DFT results

tetragonal Rh$_5$MoMg$_4$ (P4/mmm, #123) by r2SCAN meta-GGA => absorption cross section per unit volume of a small sphere in water from 400 to 700 nm 18 μm²/μm³, absorption cross section per unit volume of a small sphere in water from 700 to 1350 nm 5.0 μm²/μm³
HfZr4C5 (I4/mmm) by r2SCAN meta-GGA => absorption cross section per unit volume of a small sphere in water from 400 to 700 nm 16 μm²/μm³, absorption cross section per unit volume of a small sphere in water from 700 to 1350 nm 6.5 μm²/μm³
tetragonal NbTiHf$_2$O (P4/mmm, #123) by r2SCAN meta-GGA => absorption cross section per unit volume of a small sphere in water from 400 to 700 nm 16 μm²/μm³, absorption cross section per unit volume of a small sphere in water from 700 to 1350 nm 4.4 μm²/μm³
monoclinic ScGeTe$_3$ (P2$_1$/m, #11) by r2SCAN+rVV10 => absorption cross section per unit volume of a small sphere in water from 400 to 700 nm 8.9 μm²/μm³, absorption cross section per unit volume of a small sphere in water from 700 to 1350 nm 5.7 μm²/μm³
tetragonal GaZn$_4$Cu (I4/mcm, #140) by r2SCAN meta-GGA => absorption cross section per unit volume of a small sphere in water from 400 to 700 nm 8.0 μm²/μm³, absorption cross section per unit volume of a small sphere in water from 700 to 1350 nm 2.5 μm²/μm³
ZrZn5 (Cmmm) by r2SCAN meta-GGA => absorption cross section per unit volume of a small sphere in water from 400 to 700 nm 14 μm²/μm³, absorption cross section per unit volume of a small sphere in water from 700 to 1350 nm 6.0 μm²/μm³
NiAsP (Pmn21) by r2SCAN meta-GGA => absorption cross section per unit volume of a small sphere in water from 400 to 700 nm 8.4 μm²/μm³, absorption cross section per unit volume of a small sphere in water from 700 to 1350 nm 2.6 μm²/μm³
orthorhombic SnZn$_5$Pr$_2$ (Cmcm, #63) by r2SCAN meta-GGA => absorption cross section per unit volume of a small sphere in water from 400 to 700 nm 13 μm²/μm³, absorption cross section per unit volume of a small sphere in water from 700 to 1350 nm 5.4 μm²/μm³